DFT results

We ran r²SCAN on the O-site F dopant in amorphous InGaZnO (In/Ga/Zn = 10/1/1) (oxygen position formerly bound to gallium (1.84 Å) and indium (2.04, 2.14 Å), electron chemical potential at the CBM, atomic references ½F2 and ½O2) (remark: a learned potential made the glass; not checked against measurements; one site in one model) and found that its defect formation energy, q = +1 is -1.15 eV.

When CH3C(O)CC(CH3)O(a) → CH3CCC(CH3)O(a) + O(a) on the Mo(110) facet is calculated with harmonic transition-state theory on RPBE//rev-vdW-DF2, the log10 kf(200 °C) in s⁻¹ is 8.0, the log10 kf(300 °C) in s⁻¹ is 8.9, the log10 kf(400 °C) in s⁻¹ is 9.4 and the common logarithm of the rate constant of the back reaction in s⁻¹ per site, at 300 °C and unit coverages is -5.8.